Calculated properties

r2SCAN+U+rVV10 run on Bi2CoSnO6 (space group P-1) finished: formation energy from the elements = -1.45 eV atom⁻¹
r2SCAN+U run on Ag2HfVO5 (space group R-3) finished: formation energy from the elements = -2.20 eV atom⁻¹
r2SCAN+rVV10 run on LaAl3Te6 (space group Cc) finished: formation energy from the elements = -0.83 eV atom⁻¹
DFT-r2SCAN run on HfSi6 (space group Cmcm) finished: formation energy from the elements = -0.20 eV atom⁻¹